DFT results

VNbC2 (P-6m2), at 5 GPa; PBEsol+SOC; calculated bandgap 0.00 eV
O (I4/mmm), at 2 GPa; DFT-LDA; calculated bandgap 0.00 eV
VB (#141), at 10 GPa; r²SCAN; calculated bandgap 0.00 eV; vs observed: VB (Cmcm) at ambient pressure: band gap 0 eV (metallic, no gap)
RbLiH2Br2Cl2 (P1); GGA-PBEsol (remark: doubtful: it relaxed to a cell whose proportions differ from the given one's by over 8%); calculated bandgap 4.50 eV
Cd<sub>3</sub>BeSSe<sub>3</sub> (#156); r²SCAN; calculated bandgap 1.30 eV
Hf<sub>3</sub>Co<sub>6</sub>B<sub>3</sub>Si<sub>2</sub>Ge (#42), -2.25% biaxial strain in the (001) plane; HSE; calculated bandgap 0.00 eV
Mo<sub>2</sub>Ti<sub>3</sub>Hf<sub>2</sub>N<sub>7</sub> (#160), on the lattice of Cr2Ti3Hf2N7; GGA-PBEsol; calculated bandgap 0.00 eV
Cu<sub>2</sub>ZnSnS<sub>4</sub> (#42); HSE; calculated bandgap 1.21 eV